Task: estimate the r2SCAN result for monoclinic As6 O1 S2 Sn9 [Cm].
Answer: magnetic moment 0.0 μB per atom

Task: estimate the r2SCAN result for tetragonal Al1 O4 W1 [I4_1md].
Answer: calculated minimum vertical gap between the valence and conduction bands 1.05 eV

Q: What does r2SCAN give for TaNi5 [Cmmm]?
A: The density is 11.43 g/cm³, the energy above the lowest-energy combination of other phases is 28 meV per atom, the crystal binding energy relative to isolated atoms is 5.40 eV/atom and the DOS at the Fermi level is 0.72 per eV per atom.

Task: estimate the r2SCAN+rVV10 result for a (0001) slab of hexagonal Nb1 S3 Se3 Sn3 Ta2 [P6_3].
Answer: surface energy σ 0.4 J/m^2

Task: estimate the HSE06+D3 result for monoclinic Cd7 Cl1 H1 S7 [P2_1/m].
Answer: calculated minimum vertical gap between the valence and conduction bands 2.42 eV, calculated band gap including spin-orbit coupling 2.41 eV, density 4.58 g/cm³ and energy above the lowest-energy combination of other phases 18 meV per atom

Task: estimate the r2SCAN result for a (001) slab of orthorhombic Co7 Si1 Zn4 [Immm].
Answer: surface energy σ 1.6 J/m^2

Q: What does PBEsol give for monoclinic Hf1 N1 Zr4 [C2/c]?
A: The modulus of elasticity in shear is 55 GPa and the E-modulus is 143 GPa.

Task: estimate the r2SCAN result for a (10-12) slab of trigonal H1 I2 Mo5 Ta1 Te6 [P3_1].
Answer: surface energy σ 0.3 J/m^2